formula & space group & case & method & remark & result \\
\hline
CdBiO2Cl & - & neutral cadmium vacancy (V_Cd) in a sheet, periodic cell with 20 atoms & PBE0@PBE & - & theoretical energy separation between the highest filled and lowest empty states 2.680 eV \\
α-BeBr2 & - & neutral bromine vacancy (V_Br), periodic cell with 30 atoms & HSE06@PBE & - & theoretical energy separation between the highest filled and lowest empty states 2.521 eV; M_tot per cell 1 μB; max. atomic spin moment m_s 0.073 μB \\
Hf2TiVO8 & Pm & neutral oxygen vacancy (Vac_O) (site 6 of 8), periodic cell with 24 atoms & PBEsol0 & - & theoretical energy separation between the highest filled and lowest empty states 2.044 eV; M_tot per cell 2 μB; max. atomic spin moment m_s 0.737 μB \\
Cd5S3Se2 & Cm & As substituting for Se (site 1 of 2), 1 in 6 & DFT-LDA & doubtful: the moment doesn't fit the electron count, so bands are partly filled on this k-mesh & theoretical energy separation between the highest filled and lowest empty states 0.000 eV \\
NaSr2O6Cl & Fm-3m & neutral sodium vacancy (V_Na), periodic cell with 40 atoms & PBE+D3 & - & theoretical energy separation between the highest filled and lowest empty states 0.000 eV \\
CsLi3S2 & P-3m1 & phosphorus-for-sulfur substitution (P_S), on 1 of 12 sublattice sites & hybrid DFT (HSE06) & - & theoretical energy separation between the highest filled and lowest empty states 1.358 eV; M_tot per cell 1 μB; max. atomic spin moment m_s 0.373 μB \\
MnSe & P-3m1 & neutral oxygen at an interstitial site (O_i), periodic cell with 36 atoms & revTPSS & - & theoretical energy separation between the highest filled and lowest empty states 0.000 eV \\
Cd2Hg2S3Se & R3m & indium-for-mercury substitution (In_Hg) (next to 3 S and 1 Se), on 1 of 8 sublattice sites & DFT (PBE) & - & theoretical energy separation between the highest filled and lowest empty states 0.000 eV \\
Ga4AsSb3 & Amm2 & neutral arsenic-on-antimony antisite (As_Sb) (site 1 of 2), periodic cell with 32 atoms & PBE+D3(BJ) & - & theoretical energy separation between the highest filled and lowest empty states 0.000 eV \\
Bi5SbSeTe5 & P3m1 & neutral tellurium vacancy (V_Te) (site 1 of 5), periodic cell with 36 atoms & HSE03 & doubtful: the step to a band edge, which was taken from another method's bands, may not hold here & theoretical energy separation between the highest filled and lowest empty states 0.000 eV \\
Cd2SeTe & R3m & antimony-for-selenium substitution (Sb_Se), on 1 of 7 sublattice sites & DFT-LDA & doubtful: the moment doesn't fit the electron count, so bands are partly filled on this k-mesh & theoretical energy separation between the highest filled and lowest empty states 0.000 eV; theoretical widest DOS gap near the Fermi level E_F 0.236 eV \\
Cd2SeS & P-4m2 & neutral sulfur-on-selenium antisite (S_Se) (site 1 of 2), periodic cell with 24 atoms & MS2 & - & theoretical energy separation between the highest filled and lowest empty states 1.144 eV \\
Ba4Cu2O3S3 & P1 & neutral Ba vacancy (site 4 of 4), 36-atom cell & PBE0 & - & theoretical energy separation between the highest filled and lowest empty states 1.195 eV \\
Ga3PAsSb & P3m1 & silicon-for-gallium substitution (Si_Ga) (next to 1 As and 3 P), on 1 of 12 sublattice sites & DFT-LDA & - & theoretical energy separation between the highest filled and lowest empty states 0.000 eV \\
InGaSeTe & P3m1 & neutral selenium vacancy (V_Se) (next to 3 Ga), periodic cell with 32 atoms & HSE06@PBE & doubtful: the step to a band edge, which was taken from another method's bands, may not hold here & theoretical energy separation between the highest filled and lowest empty states 0.120 eV \\
TiO2 & P3_121 & phosphorus-for-oxygen substitution (P_O), on 1 of 18 sublattice sites & PBE0 & - & theoretical energy separation between the highest filled and lowest empty states 2.616 eV; M_tot per cell 1 μB; max. atomic spin moment m_s 0.411 μB \\
In2Al3Sb2As3 & Cm & Sn substituting for Sb (next to 1 Al and 3 In), 1 in 6 & HSEsol & - & theoretical energy separation between the highest filled and lowest empty states 0.000 eV \\
GeSiS4 & I-4 & phosphorus-for-sulfur substitution (P_S), on 1 of 20 sublattice sites & HSE06@PBE & - & theoretical energy separation between the highest filled and lowest empty states 1.720 eV; M_tot per cell 1 μB; max. atomic spin moment m_s 0.284 μB \\
AgCuIn2Te4 & I-4 & cadmium-for-indium substitution (Cd_In) (site 1 of 2), on 1 of 8 sublattice sites & DFT (PBE) & - & theoretical energy separation between the highest filled and lowest empty states 0.000 eV \\
Hg2ZnTe3 & P1 & antimony-for-tellurium substitution (Sb_Te) (site 3 of 6), on 1 of 12 sublattice sites & DFT (r2SCAN) & - & theoretical energy separation between the highest filled and lowest empty states 0.000 eV \\
YSc2N3 & C2/m & carbon-for-nitrogen substitution (C_N) (site 2 of 2), on 1 of 15 sublattice sites & DFT (PBEsol) & - & theoretical energy separation between the highest filled and lowest empty states 0.000 eV \\
In3GaSe3S & P3m1 & neutral indium vacancy (V_In) (next to 1 In and 3 Se), periodic cell with 32 atoms & PBEsol+D3(BJ) & - & theoretical energy separation between the highest filled and lowest empty states 0.000 eV \\
R8 Si & R-3 & - & GFN1-xTB (tight binding) & - & theoretical energy separation between the highest filled and lowest empty states 0.023 eV \\
Cd2HgTe3 & I-4m2 & - & DFT (PBEsol) & - & theoretical energy separation between the highest filled and lowest empty states 0.118 eV \\
Cd4Se3Te & P3m1 & antimony-for-cadmium substitution (Sb_Cd) (site 2 of 4), on 1 of 16 sublattice sites & DFT (PBEsol) & doubtful: the moment doesn't fit the electron count, so bands are partly filled on this k-mesh & theoretical energy separation between the highest filled and lowest empty states 0.000 eV \\
wurtzite InN & - & lead-for-indium substitution (Pb_In), 25% Pb substitution & PBE+D3(BJ) & - & theoretical energy separation between the highest filled and lowest empty states 0.000 eV \\
NaCuSe & Cmme & antimony-for-selenium substitution (Sb_Se), 25% Sb doping, +0.8% biaxial strain in the (110) plane & DFT (PBEsol) & - & theoretical energy separation between the highest filled and lowest empty states 0.000 eV \\
rock-salt ScN & Fm-3m & - & DFT (PBEsol) & - & theoretical energy separation between the highest filled and lowest empty states 0.000 eV \\
Hg2Zn2S3Se & P3m1 & neutral zinc-on-mercury antisite (Zn_Hg) (next to 1 S and 3 Se), periodic cell with 32 atoms & DFT (PBEsol) & - & theoretical energy separation between the highest filled and lowest empty states 0.000 eV \\
SnSi2CGe2 & P3m1 & As substituting for Ge (3-fold site), under -2% of biaxial strain in the (0001) plane (on the ordered crystal's own axes), 1 in 8 & DFT (r2SCAN) & - & theoretical energy separation between the highest filled and lowest empty states 0.000 eV \\
WMoSSe3 & P3m1 & neutral sulfur-on-tungsten antisite (S_W), periodic cell with 24 atoms & hybrid DFT (HSE06) & - & theoretical energy separation between the highest filled and lowest empty states 0.195 eV \\
WMo3Se8 & Pmm2 & bismuth-for-molybdenum substitution (Bi_Mo) (site 2 of 3), on 1 of 6 sublattice sites & DFT (r2SCAN) & - & theoretical energy separation between the highest filled and lowest empty states 0.000 eV \\